First-principles data

Sc6AgTe2 [No. 189], neutral antisite Ag on the Te sublattice, pure-element reservoirs, 27-atom supercell
functional: r2SCAN
formation energy: 2.91 eV

Sc5Ir3 [No. 193], neutral O interstitial, Ir-rich limit, 32-atom supercell
functional: TM
remark: doubtful: it includes the strain energy of another functional's geometry
formation energy: -5.77 eV

V2ZnN [No. 166], neutral antisite vanadium on the Zn sublattice, pure-element reservoirs, 28-atom supercell
functional: PET-OMat-S (machine-learned potential)
formation energy: 0.03 eV

Ge4Bi3InTe10 [No. 6], neutral antisite Ge on the Te sublattice (site 10 of 10), pure-element reservoirs, 36-atom supercell
functional: r2SCAN
remark: doubtful: it includes the strain energy of another functional's geometry
formation energy: 1.35 eV

NaTaN2 [No. 122], neutral Na-site vacancy, pure-element reservoirs, 32-atom supercell
functional: r2SCAN+D3(BJ)-ATM
formation energy: 3.91 eV

Ti3CuAl8 [No. 44], neutral Ti-site vacancy (site 2 of 3), pure-element reservoirs, 24-atom supercell
functional: MS-PBEl
remark: doubtful: it includes the strain energy of another functional's geometry
formation energy: 1.97 eV

Y8CTe4Se3 [No. 166], neutral antisite C on the Se sublattice, pure-element reservoirs, 32-atom supercell
functional: r2SCAN
formation energy: 2.58 eV

Y2Pd4GaSn3 [No. 115], neutral Y-site vacancy, pure-element reservoirs, 30-atom supercell
functional: HSE06
remark: doubtful: it includes the strain energy of another functional's geometry
formation energy: 3.76 eV

K3Ta2FeO9 [P-3m1], neutral K vacancy (site 2 of 2), 30-atom cell, from the pure elements
functional: HSE06
remark: doubtful: it includes the strain energy of another functional's geometry
formation energy: 4.93 eV

SrPtGa6 [P4/mmm], neutral Pt vacancy, 32-atom cell, from the pure elements
functional: PET-OMAD-S (machine-learned potential)
formation energy: 2.46 eV

Nb2RhAl3 [No. 194], neutral antisite Nb on the Al sublattice, pure-element reservoirs, 36-atom supercell
functional: HSE06
remark: doubtful: it includes the strain energy of another functional's geometry
formation energy: 1.22 eV

Ca2TeO5 [C2/c], neutral Te vacancy, 32-atom cell, from the pure elements
functional: MACE-MPA-0 (machine-learned potential)
formation energy: 8.46 eV

Li2CaGe [Fm-3m], neutral Li vacancy, 64-atom cell, from the pure elements
functional: PBEsol
remark: doubtful
formation energy: -0.28 eV

Na2CdGeO4 [I-4], neutral Ge vacancy, 40-atom cell, from the pure elements
functional: HSE06
remark: doubtful: it includes the strain energy of another functional's geometry
formation energy: 12.28 eV

LiH3Se2O6 [No. 7], neutral O-site vacancy (site 4 of 6), pure-element reservoirs, 48-atom supercell
functional: HSE06
formation energy: 2.82 eV

Sc2CuGa2 [P4/mbm], neutral Ga-on-Sc antisite, 30-atom cell, from the pure elements
functional: HSE06
remark: doubtful: it includes the strain energy of another functional's geometry
formation energy: 1.53 eV